Compound & Symmetry & Method & Remark & Result \\
\hline
Bi2InTe2Se2Cl & Cm & r2SCAN & doubtful: it relaxed to a cell whose proportions differ from the given one's by over 8% & hole mass (harmonic mean over directions) 0.313 m_e; shear modulus (Hill average) 9.95 GPa; Young's modulus (Hill average) 26.26 GPa; highest zone-centre vibration of the computed cell 184.8 cm⁻¹; energy of mixing from Bi2InSe4Cl and Bi2InTe4Cl in the C2/m structure 19.18 meV/atom; Poisson's ratio (Hill average) 0.320 \\
MgCd₂STe₂ & No. 5 & PBEsol & - & hole mass (harmonic mean over directions) 0.311 m_e \\
RbBiSTe & R3m & PBEsol & doubtful & hole mass (harmonic mean over directions) 0.845 m_e \\
ordered Rb₀.₅K₀.₅TlBrCl & No. 10 & r2SCAN & doubtful & hole mass (harmonic mean over directions) 1.263 m_e \\